Computed values

In5PAs3Sb (space group Imm2); r²SCAN+rVV10; atomic volume: 29 Å^3/atom
Co2Sn3 (space group P-4c2); DFT-PBEsol; density of states within about 0.4 eV of the Fermi energy: 0.712 states/eV per atom